* HfW$_{2}$TiSi$_{4}$ [Pm, No. 6], $\mathrm{Ta_{Ti}}$ defect, 1 in 4: HSE density of states within about 0.4 eV of the Fermi level 0.223 states/eV per atom
* spinel tin(IV) nitride: GGA-PBEsol theoretical band gap 0.47 eV [experiment: band gap 1.55 eV (γ, spinel)]
* Ag3Cu2 [I4/mmm], (110) surface, 4.0 Å film: r2SCAN+D4 (remark: doubtful) density of states within about 0.2 eV of the Fermi level 0.267 states/eV per atom
* Ga3Al3N5P [Cm], neutral Al interstitial, 36-atom cell: GGA-PBEsol density of states within about 0.4 eV of the Fermi level 0.132 states/eV per atom
* In$_{5}$S$_{7}$ [C2/m, No. 12]: rMGGAC theoretical band gap 0.00 eV
* CaRhBi$_{2}$ [P4/nmm, No. 129]: OFR2 (remark: doubtful: it includes the strain energy of another functional's geometry) energy of formation -0.49 eV per atom
* BaRhPtIn$_{2}$ [P4/nmm, No. 129], neutral $\mathrm{V_{Pt}}$ defect, 30-atom cell, from the pure elements: LDA (remark: doubtful: it includes the strain energy of another functional's geometry) defect formation energy 1.60 eV
* double perovskite ReCoBa2O6, iron on the cobalt site (FeCo), 1/4 substitution: r²SCAN (remark: not the ground state; doubtful) theoretical gap between filled and empty levels 0.000 eV
* Y2CoZn [P4/mmm], neutral Zn vacancy, 32-atom cell, from the pure elements: MACE-MPA-0 (machine-learned potential) defect formation energy 1.16 eV
* Hf$_{2}$ZrSnO$_{8}$ [P$\bar{4}$2m, No. 111]: SCAN (remark: doubtful: it includes the strain energy of another functional's geometry) energy of mixing from Zr3SnO8 and Hf3SnO8 in the P-43m structure -0.283 meV/atom
* KCuS [P6$_{3}$/mmc, No. 194], $\mathrm{Ba_{K}}$ defect, 1 in 8: r²SCAN substitution energy 0.03 eV
* Pt5S4Se3Te3 [P1], neutral Pt vacancy (next to 2 S, 2 Se and 2 Te), 30-atom cell: LDA (remark: doubtful: the cell, or its vacuum, may be too small for this result) density of states within about 0.4 eV of the Fermi level 0.270 states/eV per atom
* Se$_{2}$S [P2$_{1}$, No. 4]: LDA theoretical widest gap near the Fermi level 1.302 eV, theoretical gap between filled and empty levels 1.302 eV
* Ta$_{10}$AlZn [C2/m, No. 12]: mBEEF density of states within about 0.4 eV of the Fermi level 0.943 states/eV per atom
* copper zinc tin sulfide (Cu$_{2}$ZnSnS$_{4}$) [I$\bar{4}$2m, No. 121]: HSEsol mean electron mass 0.17 electron masses
* Ra$_{2}$TeF$_{2}$ [I4/mmm, No. 139]: HLE16 (remark: doubtful) hole mass (harmonic mean over directions) 1.014 m_e